Formula  System  Theory  Remark  Result
P in place of one Ru atom 2.3 Å below the Ru(10-11) surface  -  BEEF-vdW on rescaled rev-vdW-DF2 geometries  the same calculation in rev-vdW-DF2 missed its lab check on pure metals  formation energy of substitutional P at the Ru site relative to PH3(g) − 3/2 H2(g) and Ru(s) 0.32 eV; energy of the impurity at this site relative to the same kind of site 4.4 Å deep (negative means more stable here) 0.01 eV
H_Co defect 3.0 Å beneath the Co/Si-terminated (100) surface of CoSi  H at the side of the vacancy, vacancy formation included  BEEF-vdW on rescaled rev-vdW-DF2 geometries  the same calculation in rev-vdW-DF2 missed its lab check on pure metals; the clean slab may be magnetic  substitution energy of H for Co, H from gaseous ½ H2, Co returned to ferromagnetic solid Co 2.05 eV
Nb_Al defect in the topmost plane of the Al-terminated (100) surface of NiAl  -  RPBE on rescaled rev-vdW-DF2 geometries  the same calculation in rev-vdW-DF2 missed its lab check on pure metals; the clean slab may be magnetic  energy to replace one aluminum atom with niobium using the elemental solids as reservoirs 1.16 eV